Computed values

monoclinic Co2IrRu2 (Cm); LDA; computed band gap: 0.00 eV